Simulation summary

calcium ferrite-type NaScTiO$_4$; HSE06 hybrid DFT; computed band-gap energy 4.14 eV
Ba2ZnBi2 [Ibam]; HSE06 hybrid DFT; computed band-gap energy 0.55 eV
BaPTe$_3$ [P2$_1$/c]; HSE06 hybrid DFT; computed band-gap energy 1.79 eV
Hg$_2$BeF$_6$ (mercury beryllium fluoride) [C2/c]; HSE06 hybrid DFT; computed band-gap energy 3.64 eV
Heusler Ni2MnGe [Fm-3m]; r2SCAN meta-GGA; computed band-gap energy 0.00 eV
SrCa$_2$Sb$_2$ (strontium calcium antimonide) [P-3m1]; r2SCAN meta-GGA; computed band-gap energy 1.56 eV
TaSb (tantalum antimonide) [P-6m2]; r2SCAN+rVV10; computed band-gap energy 0.00 eV
CsSb$_2$Se$_4$ [P-1]; an optimally tuned hybrid with spin-orbit coupling; computed band-gap energy 1.75 eV
Tl6Se2IBr [Pmn21]; HSE06+D3; computed band-gap energy 1.20 eV
Cs4S5 [Cm]; HSE06 hybrid DFT; computed band-gap energy 2.55 eV
Y$_3$AsO$_6$ [P-1]; r2SCAN+rVV10; computed band-gap energy 4.18 eV
Ra$_7$Ba$_{25}$O$_{32}$ (radium barium oxide) [Pm-3m]; HSE06 hybrid DFT; computed band-gap energy 3.14 eV
Ca$_3$Be$_4$Zn$_2$As$_6$ (calcium beryllium zinc arsenide) [P-3m1]; r2SCAN+rVV10; computed band-gap energy 0.80 eV
SrLaBrF$_4$ [R3m]; r2SCAN+D3; computed band-gap energy 5.08 eV
sodium hafnate (Na$_2$HfO$_3$) [C2/m]; HSE06 hybrid DFT; computed band-gap energy 6.26 eV
half-Heusler HfPtGe [F-43m]; HSE06 hybrid DFT; computed band-gap energy 1.52 eV
indium(III) arsenate (InAsO$_4$) [P2$_1$/c]; HSE06 hybrid DFT; computed band-gap energy 2.57 eV
beta-strontium imide; r2SCAN+rVV10; computed band-gap energy 2.24 eV
BaTm2NiO5 [P4/mbm]; HSE06 hybrid DFT (remark: 4f levels left out); computed band-gap energy 4.32 eV
cuprous iodide (CuI) [P4$_2$/mnm]; HSE06 hybrid DFT; computed band-gap energy 2.51 eV; vs measured: CuI (zincblende, F-43m): band gap = 3.1 eV
thorium diantimonide (ThSb$_2$) [P4/nmm]; DFT (PBE); computed band-gap energy 0.00 eV
lanthanum oxysulphate (La$_2$O$_2$(SO$_4$)) [C2/c]; HSE06 hybrid DFT; computed band-gap energy 6.80 eV; vs measured: band gap = 5.3 eV (monoclinic)
intermetallic SrRh$_2$ [Fd-3m]; r2SCAN meta-GGA; computed band-gap energy 0.00 eV; vs measured: band gap = 0 eV (C15, a metal, no gap)
Ni$_5$Al$_3$Si$_7$ (nickel aluminum silicide) [C2]; r2SCAN meta-GGA; computed band-gap energy 0.00 eV
intermetallic PtBe [P2$_1$3]; r2SCAN meta-GGA; computed band-gap energy 0.00 eV
Nb$_2$Mo$_3$O$_{13}$Cl$_2$ [Pm]; HSE06 hybrid DFT; computed band-gap energy 2.95 eV
Ho2CF2 [P-3m1]; HSE06 hybrid DFT (remark: 4f levels left out); computed band-gap energy 1.97 eV
Cs$_2$LiLuCl$_6$ (cesium lithium lutetium chloride) [Fm-3m]; HSE06 hybrid DFT; computed band-gap energy 6.72 eV
intermetallic CsBaBi [P4/nmm]; HSE06 hybrid DFT; computed band-gap energy 1.16 eV
CsLiBr$_2$ (cesium lithium bromide) [P4/nmm]; an optimally tuned hybrid with spin-orbit coupling; computed band-gap energy 7.51 eV
Sb(PO4)F2 [P4/n]; r2SCAN meta-GGA; computed band-gap energy 4.77 eV
body-centered tetragonal zinc(II) oxide; r2SCAN+rVV10; computed band-gap energy 1.16 eV; vs measured: ZnO (phase not stated): band gap = 3.25 eV (host of activated phosphor)